First-principles data

Mn2CoNi in P4/mmm, +1.2% shear strain between [100] and [001]
functional: PBEsol
total magnetic moment per atom: 2.16 μ_B/atom

rhombohedral InAlPBi in R3m, (0001) plane strained biaxially by -4.5%, remaining dimensions unchanged
functional: PBE
electronic density of states near the Fermi level (within about 0.2 eV): 0.032 states/eV per atom

cubic MoRe in Pm-3m, under 16 GPa
functional: PBEsol
cell volume per atom: 14.3 Å³/atom

rhombohedral ordered CuTa0.5Nb0.5O3 in R3
functional: PBE+U
conduction-band effective mass: 0.67 mₑ

monoclinic PtPdNi2Ge4 in Pm, +2% biaxial strain parallel to (001)
functional: PBEsol
E(ε) − E(0): 7.284 meV per atom
mean in-plane normal stress in the tension-positive convention: 3.854 GPa

rhombohedral BaHgO2 in R-3m
functional: PBEsol
incompressibility: 52 GPa

orthorhombic GeSi3C3Sn in Pmm2
functional: GFN1-xTB (tight binding)
frequency of the lowest Γ-point optical mode (negative values denote imaginary frequencies): 100.3 1/cm

tetragonal Li2FeCuO4 in I-4m2, ε = -1.5% along [001], all other strain components zero
functional: PBEsol
⟨d_NN⟩: 1.934 Å
shortest Fe–X distance (X in the first shell): 1.836 Å
distance from iron to the furthest atom in its first coordination sphere: 2.016 Å